Within DFT-r2SCAN, Nb7B2 [Pmmn, #59] is found to have a net magnetic moment of 0.00 μB/atom.
In2RuMoSe6 [P-1] was studied in r²SCAN+rVV10, where its net magnetic moment equals 0.00 μB/atom.
Li3Fe2(P2O7)2 [P1, #1] was studied in DFT-HSE06, where its net magnetic moment equals 0.04 μB/atom.
Within DFT-HSE06, Tl3Mg2OsO9 [P-3c1, #165] (remark: the magnetic order is undecided) is found to have a net magnetic moment of 0.00 μB/atom.
Ca2WAl [Imma] was studied in DFT-r2SCAN (remark: the magnetic order is undecided), where its net magnetic moment equals 0.04 μB/atom.
Cs9MgAs8Cl7 [P-42m] was studied in r²SCAN+rVV10, where its net magnetic moment equals 0.00 μB/atom.
Within DFT-r2SCAN, GaAlO3 [Pna2_1, #33] is found to have a net magnetic moment of 0.00 μB/atom.
AgInSb2 [P42/mmc] was studied in DFT-r2SCAN, where its net magnetic moment equals 0.00 μB/atom.
Hf3Si5 [Cmcm, #63] was studied in DFT-r2SCAN, where its net magnetic moment equals 0.00 μB/atom.
AuCrTiMoO6 [Pmmm, #47] was studied in r²SCAN+U, where its net magnetic moment equals 0.00 μB/atom.
Zr9C8Sb2 [R-3m, #166] was studied in DFT-r2SCAN, where its net magnetic moment equals 0.00 μB/atom.
Within DFT-r2SCAN, Y3TiPd12 [Im-3m, #229] is found to have a net magnetic moment of 0.00 μB/atom.